[r2SCAN+rVV10] TlI(001) (Cmcm) grown on AlGaAs2(100) (P-4m2) [zincblende (110)]: work of separation (WoS) = 0.561 J/m2, shortest distance across the interface = 2.67 angstrom, interface dipole barrier = -0.904 eV
[r2SCAN+rVV10] P-3m1 Mg3Sb2(10-11) on R-3c Al2O3(0001): work of separation (WoS) = 1.59 J/m2, shortest distance across the interface = 2.02 angstrom, interface dipole barrier = -0.565 eV